DFT results

Pb₂TiZrO₆ in I4mm by DFT-PBEsol (remark: without LO-TO splitting) -> top optical phonon 801 cm-1